EuZn2SiGe (space group Cmcm) / HSE (remark: doubtful: it includes the strain energy of another functional's geometry) / energy of formation -0.4 eV/atom
Sr8Sb5Te (space group I-4) / r²SCAN / density of states within about 0.4 eV of the Fermi level 0.562 states/eV per atom
Y3CuO6 (space group P-1), (110)-oriented surface, 8.6 Å film / HISS / ionization energy 7.0 eV
Mn3N2 (space group R-3c), (0001) surface, 6.8 Å film / r²SCAN / work function 5.0 eV
Ga3As2Sb (space group Cmc2_1) / r2SCAN+rVV10 / calculated band gap 0.5 eV
Mg5Cu4Zn (space group P4/mmm), (101)-oriented surface, 9.2 Å film / HSE / calculated band gap 0.0 eV
Hf4TaN4 (space group I4/m), (001)-oriented surface, 9.1 Å film / SCAN+rVV10 / work function 3.1 eV
Ni3In (space group Pm-3m), Sb substituting for In, 1 in 8 / DFT-LDA / density of states within about 0.4 eV of the Fermi level 1.188 states/eV per atom / net spin moment of the cell 3.438 μB / largest spin moment on one atom 0.156 μB
Fr3IrF6 (space group Fm-3m), neutral Ir_i, 30-atom cell / r2SCAN+D3(BJ) (remark: doubtful: differences from other cells or methods may come from unequal k-meshes, smearings or other settings) / largest spin moment on one atom 0.703 μB
NaCl-type cerium nitride, (110)-oriented surface, 5.3 Å film / GGA-PBEsol / work function 2.2 eV
Li3OsO4 (space group C2/m), (010) surface, 7.2 Å film / DFT-LDA (remark: not the ground state) / density of states within about 0.2 eV of the Fermi level 0.283 states/eV per atom / spin polarisation near the Fermi level -19.28 % / largest spin moment on one atom 1.497 μB
Cd2GeAs4 (space group Pnma) / DFT-LDA (remark: doubtful: it includes the strain energy of another functional's geometry) / energy of formation 0.0 eV/atom
ZrMn6AlIn3Sn2 (space group P-6m2) / r²SCAN / density 7.032 g/cm³ / mean distance to the nearest neighbour 2.770 Å / lattice constant a 5.555 Å / lattice constant c 9.099 Å / mean distance from Sn to its 6 nearest neighbours 2.882 Å / mean distance from In to its 6 nearest neighbours 2.842 Å
La3Pt4Ge2 (space group C2/m), (010)-oriented surface, 8.6 Å film / vdW-DF-cx (remark: doubtful: it includes the strain energy of another functional's geometry) / surface energy 1.5 J/m2
ZrSn3Se8 (space group P2/m) / r2SCAN+D3(BJ) / lattice constant a 6.247 Å / lattice constant b 7.646 Å / lattice constant c 6.627 Å
YScAs (space group P4/nmm) / r2SCAN+SOC / volume 22 Å³/atom
Mg5LaY2 (space group I4/mmm) / GGA-PBEsol / energy of formation -0.1 eV/atom
Hf2ZrCrN4 (space group Pmmm) / r²SCAN / density of states within about 0.4 eV of the Fermi level 0.311 states/eV per atom / spin polarisation near the Fermi level 9.86 % / shear modulus (Hill average) 162.5 GPa / Young's modulus (Hill average) 403.1 GPa / largest spin moment on one atom 2.752 μB / Poisson's ratio (Hill average) 0.240
Mg2Pt4AlSi3 (space group P-4m2) / HSE / density of states within about 0.4 eV of the Fermi level 0.338 states/eV per atom
Nb5B2P (space group Fmmm), Bi_P, 1 in 4 / HSE / substitution energy 4.5 eV
Pd8Cu3 (space group C2/m) / GGA-PBEsol / volume 14 Å³/atom
Sc2Zn3Si (space group Fmmm), neutral V_Si, 36-atom cell, from the pure elements / r²SCAN / defect formation energy 2.3 eV
TaNbPd6 (space group P-6m2) / GGA-PBEsol / bulk modulus 231 GPa
TiCoAl2 (space group P4/mmm) / HSE / density of states within about 0.4 eV of the Fermi level 0.440 states/eV per atom